First-principles data

Task: estimate the DFT (LDA) result for WMoN2 (Pmm2) (+2% biaxial strain in the (010) plane).
Answer: calculated energy band gap 0.00 eV

Task: estimate the HSE03 result for AlGaSb2 (P-4m2, tetragonal).
Answer: calculated energy band gap 1.01 eV

Experimentally, O2Zr (P42/nmc) has a band gap of 5.8 eV (tetragonal).
Task: estimate the HSE06@PBE result for tetragonal O2Zr.
Answer: calculated energy band gap 6.09 eV

Experimentally, S2W (P63/mmc) has a band gap of 1.35 eV (indirect, bulk).
Q: What does LDA (VWN) give for S2W (P6_3/mmc, hexagonal)?
A: The calculated energy band gap is 0.81 eV.

Experimentally, MgO (Fm-3m) has a band gap of 7.8 eV (direct).
Q: What does PBE0 give for MgO (F-43m, cubic)?
A: The calculated energy band gap is 5.79 eV.

Task: estimate the DFT (LDA) result for S3W (Pm-3m, cubic) (external pressure of 3 GPa).
Answer: calculated energy band gap 0.00 eV

Task: estimate the DFT (PBE) result for Nb3P5Ta2 (Amm2, orthorhombic).
Answer: calculated energy band gap 0.00 eV

Q: What does vdW-DF2 give for alpha-Br3CsPb?
A: The calculated energy band gap is 1.97 eV.

In experiments on RbCl (Fm-3m), the band gap is 8.2 eV (rocksalt, 80 K, direct, Γ15(3/2)-Γ1 interband threshold, optical absorption).
Q: What does GW (G₀W₀@LDA) give for rock-salt RbCl (Fm-3m)?
A: The calculated energy band gap is 7.75 eV.

Task: estimate the optB88-vdW result for Co3Fe2Ni6Pt (Pm, monoclinic) (ε_biax = +2% in the (010) plane).
Answer: calculated energy band gap 0.00 eV

Task: estimate the r2SCAN+rVV10 result for PtS4Zr (P2/m, monoclinic) (ε_biax = -2% in the (100) plane).
Answer: calculated energy band gap 0.69 eV

Task: estimate the vdW-DF-cx result for Mo3Se5TaTe3 (Pm, monoclinic).
Answer: calculated energy band gap 0.00 eV

Q: What does DFT (PBEsol) give for Co2Si2Zr (I4/mmm, tetragonal) (ε_biax = -1% in the (001) plane)?
A: The calculated energy band gap is 0.00 eV.

Q: What does PBE+D3(BJ) give for CoH3Sn (Cmcm, orthorhombic)?
A: The calculated energy band gap is 0.00 eV.

Q: What does TASK give for AsGaInP (Cm, monoclinic) (ε_biax = -1.5% in the (001) plane)?
A: The calculated energy band gap is 1.25 eV.

Task: estimate the HSE06@PBE result for Ba2InO6Ta (P4/mmm, tetragonal) (ε_biax = -0.5% in the (110) plane).
Answer: calculated energy band gap 2.25 eV

In the lab, InLiS2 (Pna21) shows a band gap of 3.56 eV (298 K).
Q: What does DFT (PBE) give for orthorhombic InLiS2?
A: The calculated energy band gap is 2.20 eV.

Q: What does DFT (PBEsol) give for MgS5Zn4 (R3m, rhombohedral) (ε_biax = -1.5% in the (0001) plane)?
A: The calculated energy band gap is 2.20 eV.

Task: estimate the r2SCAN+D4 result for BaK2Si4 (Ima2, orthorhombic).
Answer: calculated energy band gap 1.39 eV

In the lab, GaSb (F-43m) shows a band gap of 0.72 eV (sphalerite, at Γ).
Task: estimate the HSEsol result for zincblende GaSb.
Answer: calculated energy band gap 0.76 eV

As measured, CaCl2 (Pnnm) at ambient pressure has a band gap of 10.5 eV (single crystal, XPS and quantum yield).
Q: What does DFT (PBEsol) give for tetragonal CaCl2 (external pressure of 1.5 GPa)?
A: The calculated energy band gap is 5.23 eV.

Q: What does GW (G₀W₀@PBE) give for rhombohedral KNbO3 (R3m) (-0.8% uniaxial strain along [11-20])?
A: The calculated energy band gap is 3.63 eV.

Q: What does DFT (PBE) give for MoSi8Ti2Zr (C222, orthorhombic)?
A: The calculated energy band gap is 0.00 eV.

Task: estimate the revPBE result for CoMnNi2 (F-43m, cubic).
Answer: calculated energy band gap 0.00 eV